First-principles data

When an O vacancy holding one H (charge 0; as H on metal; the missing O was bonded to 1 In, 1 Ga and 2 Zn; nearest metals Ga at 1.9 Å, Zn at 2.0 Å, In at 2.2 Å, Zn at 2.7 Å and Ga at 3.5 Å) in low-density non-crystalline InGaZnO4 (mass density 5.53 g/cm³) is calculated with HSE06 on r2SCAN geometries (remark: not checked against measurements; a learned potential made the glass; it may ionize in a larger cell; this form is never the stable one in HSE06), the standard deviation of the full EPR spectrum due to In, Ga and H hyperfine splittings is 706.2 mT, the overall ESR hyperfine broadening from In, Ga and H nuclei (standard deviation σ, single dominant nucleus excluded) is 21.5 mT and the spin delocalization (participation ratio, fraction of the ~170-atom cell) is 0.025.